Simulation summary

Within rev-vdW-DF2, the reaction Rh(EtCp)* + O* → Rh* + cyclo[C(CH2CH3)(O)CHCHCHCH]* on Rh(211) (remark: the saddle is only one stage's, and another may be higher; DFT didn't follow the whole path) is found to have a Rh–C distance in the transition state, breaking bond of 2.40 Å, a transition-state C–O distance for the bond being formed of 1.44 Å, a TS imaginary mode frequency with a frozen slab (absolute value) of 60 cm⁻¹, a net charge on the adsorbate at the saddle point (Bader partitioning) of -0.64 e and a zero-point energy correction to the forward activation energy of -0.05 eV.